Computed values

When strontium-doped HfO2, monoclinic P21/c polymorph, 3.12% cation-site substitution, 1.56% of O sites vacant as compensation (epitaxially strained to the (001) plane of the polar phase at +2% biaxial strain, in its own lowest-energy orientation, single Hf31SrO63 SQS) is calculated with r²SCAN+rVV10, the Sr effective coordination number is 5.7, the average length of bonds to Sr is 2.383 Å, the Hf effective coordination number is 6.6, the average length of bonds to Hf is 2.121 Å, the O effective coordination number is 3.4 and the average length of bonds to O is 2.125 Å.